Simulation summary

Task: estimate the DFT (PBEsol) result for the polar o-phase of Hf₀.₅Zr₀.₅O₂ (Pca2_1) with Ge substituting 6.25% of the cations and 3.12% of the O sites left vacant without charge compensation (fully relaxed, one Hf₁₅Zr₁₅Ge₂O₆₂ special quasirandom structure (SQS), single-domain, x_1 along the long axis and x_3 along P, with P referenced to fluorite) (remark: not checked against measurements).
Answer: piezoelectric strain constant d31 -2.4 pm/V, piezoelectric strain constant d32 -3.0 pm/V, piezoelectric strain constant d15 -5.2 pm/V and piezoelectric strain constant d24 8.7 pm/V

Q: What does r2SCAN+rVV10 give for orthorhombic Pca21 HfO₂ in which Y atoms clustered next to one another take 12.5% of the metal sites and 3.12% of the O atoms are removed to balance the charge (zero stress, Hf₂₈Y₄O₆₂ supercell, single domain, axis 1 ∥ long axis, axis 3 ∥ P (fluorite reference)) (remark: not checked against measurements)?
A: The piezoelectric strain constant d31 is 2.6 pm/V, the piezoelectric strain constant d32 is -4.0 pm/V, the piezoelectric strain constant d15 is 4.3 pm/V and the piezoelectric strain constant d24 is 10.7 pm/V.

Q: What does DFT (PBEsol) give for ZrO₂:Gd (Pca2₁, 18.8% cation-site substitution, 4.69% of O sites vacant for charge balance) (fully relaxed, one Zr₂₆Gd₆O₆₁ special quasirandom structure (SQS), single-domain, x_1 along the long axis and x_3 along P, with P referenced to fluorite) (remark: not checked against measurements; the polar phase is strongly distorted; a more distorted form of the stress-free polar phase is lower; linear only in small strains)?
A: The piezoelectric strain constant d31 is 2.8 pm/V, the piezoelectric strain constant d32 is -1.3 pm/V, the piezoelectric strain constant d15 is 4.3 pm/V and the piezoelectric strain constant d24 is 13.7 pm/V.

Task: estimate the r2SCAN meta-GGA result for Ga/Ta co-substituted Pca2₁ Hf₀.₅Zr₀.₅O₂ (Ga on 12.5% of cation sites, Ta on 12.5% of cation sites) (fully relaxed, one Hf₁₂Zr₁₂Ga₄Ta₄O₆₄ special quasirandom structure (SQS), single-domain, x_1 along the long axis and x_3 along P, with P referenced to fluorite) (remark: not checked against measurements; the polar phase is strongly distorted; uncertain, as one strain is very soft).
Answer: piezoelectric strain constant d31 -20.4 pm/V, piezoelectric strain constant d32 -3.2 pm/V, piezoelectric strain constant d15 -19.3 pm/V and piezoelectric strain constant d24 8.1 pm/V

Task: estimate the r2SCAN+rVV10 result for ZrO₂:Lu (Pca2₁, 18.8% cation-site substitution, 4.69% of O sites vacant for charge balance) (fully relaxed, one Zr₂₆Lu₆O₆₁ special quasirandom structure (SQS), single-domain, x_1 along the long axis and x_3 along P, with P referenced to fluorite) (remark: not checked against measurements; the polar phase is strongly distorted).
Answer: piezoelectric strain constant d31 2.7 pm/V, piezoelectric strain constant d32 -3.0 pm/V, piezoelectric strain constant d15 3.1 pm/V and piezoelectric strain constant d24 8.8 pm/V

Q: What does HSE06 hybrid DFT give for polar orthorhombic (Pca21) HfO2 with Te on 12.5% of the cation sites (stress-free, one quasi-random Hf28Te4O64 cell, single domain, axis 1 the long one and 3 along the polarization as counted from fluorite) (remark: not checked against measurements)?
A: The piezoelectric strain constant d31 is -4.2 pm/V, the piezoelectric strain constant d32 is -0.9 pm/V, the piezoelectric strain constant d15 is -7.3 pm/V and the piezoelectric strain constant d24 is 6.0 pm/V.

Q: What does r2SCAN meta-GGA give for HfO₂:Sr (Pca2₁, 9.38% cation-site substitution, 4.69% of O sites vacant for charge balance) (fully relaxed, one Hf₂₉Sr₃O₆₁ special quasirandom structure (SQS), single-domain, x_1 along the long axis and x_3 along P, with P referenced to fluorite) (remark: not checked against measurements; the polar phase is strongly distorted; uncertain, as one strain is very soft)?
A: The piezoelectric strain constant d31 is 1.6 pm/V, the piezoelectric strain constant d32 is -1.8 pm/V, the piezoelectric strain constant d15 is 8.5 pm/V and the piezoelectric strain constant d24 is 11.7 pm/V.

Q: What does r2SCAN meta-GGA give for polar o-HfO₂ with 12.5% of the cations replaced by Ti (fully relaxed, one Hf₂₈Ti₄O₆₄ special quasirandom structure (SQS), single-domain, x_1 along the long axis and x_3 along P, with P referenced to fluorite) (remark: not checked against measurements)?
A: The piezoelectric strain constant d31 is -14.7 pm/V, the piezoelectric strain constant d32 is -2.3 pm/V, the piezoelectric strain constant d15 is -8.6 pm/V and the piezoelectric strain constant d24 is 6.0 pm/V.